Q: What does GGA-PBEsol give for Ba2SnOS3 [No. 71]?
A: The lowest optical-branch frequency at the BZ center (negative for an imaginary mode) is -67.21 1/cm.

Task: estimate the SevenNet-0 (machine-learned potential) result for MgZn5SiO8 [No. 71].
Answer: lowest optical-branch frequency at the BZ center (negative for an imaginary mode) 72.06 1/cm

Q: What does HSE06 give for PtIn4 [Im-3m]?
A: The lowest optical-branch frequency at the BZ center (negative for an imaginary mode) is -35.52 1/cm.

Q: What does r2SCAN+D3(BJ) give for C4Cl4S3 [No. 2]?
A: The lowest optical-branch frequency at the BZ center (negative for an imaginary mode) is 40.44 1/cm.

Task: estimate the PET-OMat-S (machine-learned potential) result for PbSiGe2 [No. 38].
Answer: lowest optical-branch frequency at the BZ center (negative for an imaginary mode) 31.46 1/cm

Q: What does GGA-PBEsol give for MgCdZn4Se6 [No. 156]?
A: The lowest optical-branch frequency at the BZ center (negative for an imaginary mode) is 25.92 1/cm.

Task: estimate the PET-OMat-S (machine-learned potential) result for Ta2Nb3 [No. 139].
Answer: lowest optical-branch frequency at the BZ center (negative for an imaginary mode) 50.26 1/cm

Task: estimate the r²SCAN result for PbSn2S3 [No. 164].
Answer: lowest optical-branch frequency at the BZ center (negative for an imaginary mode) -63.62 1/cm

Task: estimate the GGA-PBEsol result for TiAu2 [P6/mmm].
Answer: lowest optical-branch frequency at the BZ center (negative for an imaginary mode) 29.34 1/cm

Task: estimate the PET-OMat-S (machine-learned potential) result for IrCu7 [P4/mmm].
Answer: lowest optical-branch frequency at the BZ center (negative for an imaginary mode) 105.9 1/cm

Task: estimate the GGA-PBEsol result for Pb3YTe4 [No. 65].
Answer: lowest optical-branch frequency at the BZ center (negative for an imaginary mode) 18.89 1/cm

Q: What does SevenNet-l3i5 (machine-learned potential) give for LaIr2Al2 [No. 139]?
A: The lowest optical-branch frequency at the BZ center (negative for an imaginary mode) is 51.42 1/cm.

Task: estimate the CHGNet 0.3.0+D3(BJ) (machine-learned potential) result for C18H8B2N4O4 [No. 2] (at a pressure of 3 GPa) (remark: doubtful: the cell isn't fully relaxed).
Answer: lowest optical-branch frequency at the BZ center (negative for an imaginary mode) 58.03 1/cm

Task: estimate the GGA-PBEsol result for W2CoPtNi2 [No. 99].
Answer: lowest optical-branch frequency at the BZ center (negative for an imaginary mode) 80.39 1/cm

Task: estimate the GGA-PBEsol result for TiGeO4 [No. 65] (at the lattice parameters of ZrGeO4).
Answer: lowest optical-branch frequency at the BZ center (negative for an imaginary mode) -170.2 1/cm

Task: estimate the r²SCAN result for a sheet of WMoS3Se (-1% uniaxial strain in its plane, at right angles to a shortest lattice vector).
Answer: lowest optical-branch frequency at the BZ center (negative for an imaginary mode) 129.0 1/cm

Task: estimate the MACE-MPA-0 (machine-learned potential) result for LaCrRh6 [P4/mmm].
Answer: lowest optical-branch frequency at the BZ center (negative for an imaginary mode) 69.90 1/cm

Task: estimate the MACE-MPA-0 (machine-learned potential) result for PdAu3Ga6 [No. 156].
Answer: lowest optical-branch frequency at the BZ center (negative for an imaginary mode) 28.07 1/cm

Task: estimate the HSE06 result for TaMo2 [No. 227].
Answer: lowest optical-branch frequency at the BZ center (negative for an imaginary mode) 111.8 1/cm

Q: What does GGA-PBEsol give for CuRu4Ni3 [No. 10]?
A: The lowest optical-branch frequency at the BZ center (negative for an imaginary mode) is 92.70 1/cm.

Task: estimate the N12 result for V3Zn2 [No. 139].
Answer: lowest optical-branch frequency at the BZ center (negative for an imaginary mode) 111.2 1/cm

Q: What does SevenNet-0 (machine-learned potential) give for Ga2AlNAs2 [No. 156]?
A: The lowest optical-branch frequency at the BZ center (negative for an imaginary mode) is 36.28 1/cm.

Q: What does rVV10 give for C2H6Cl2SO [No. 4] (at a pressure of 6 GPa)?
A: The lowest optical-branch frequency at the BZ center (negative for an imaginary mode) is 63.69 1/cm.

Task: estimate the r²SCAN result for In6Al2O [No. 225].
Answer: lowest optical-branch frequency at the BZ center (negative for an imaginary mode) -43.78 1/cm

Q: What does GGA-PBEsol give for Mn3Al5 [No. 123]?
A: The lowest optical-branch frequency at the BZ center (negative for an imaginary mode) is 138.3 1/cm.

Task: estimate the Stillinger-Weber (force field) result for HgZnS2 [No. 186].
Answer: lowest optical-branch frequency at the BZ center (negative for an imaginary mode) 39.07 1/cm

Q: What does LDA give for Mn4Co3Pt [No. 123]?
A: The lowest optical-branch frequency at the BZ center (negative for an imaginary mode) is 87.19 1/cm.

Q: What does MACE-MPA-0 (machine-learned potential) give for CdSnAsSb [No. 9]?
A: The lowest optical-branch frequency at the BZ center (negative for an imaginary mode) is 27.37 1/cm.

Q: What does PET-MAD-S 1.6 (machine-learned potential) give for Cu2GeSSe2 [No. 36]?
A: The lowest optical-branch frequency at the BZ center (negative for an imaginary mode) is 52.51 1/cm.

Q: What does r²SCAN give for Mg2Hg2SSe3 [P3m1]?
A: The lowest optical-branch frequency at the BZ center (negative for an imaginary mode) is 20.97 1/cm.

Task: estimate the SevenNet-0 (machine-learned potential) result for Ta4Ir [No. 87].
Answer: lowest optical-branch frequency at the BZ center (negative for an imaginary mode) 73.10 1/cm

Task: estimate the MACE-MPA-0 (machine-learned potential) result for AgCa2AlTe4 [No. 121].
Answer: lowest optical-branch frequency at the BZ center (negative for an imaginary mode) 16.68 1/cm